According to Meep, on r²SCAN with the gap of HSE06, PtScLiSi [F-43m] has an ER of the wire-grid polarizer (WGP) at 365 nm of 46.6 dB and a wire-grid transmittance T at λ = 365 nm of 61 %. According to DFT (r2SCAN), CuPt2Ba (10-14) [R-3m] has an E_surf of 0.93 J/m2.